First-principles data

## isolated slab with 2 metal-atom layers built from bulk ferroelectric Pca21 HfO₂ in the (001) orientation, polar axis [001], adsorbed F⁻ on the + face and O → F on the − face, 1 each per 26 Å², faces named by the polarization before relaxation
r2SCAN+rVV10 results
remark: not checked against measurements; the film left that phase as it relaxed, and what it became depends on the search
deviation of the cation interplanar spacing d_1,2 from its bulk value (planes indexed from the surface with positive polarization charge): -11.2 %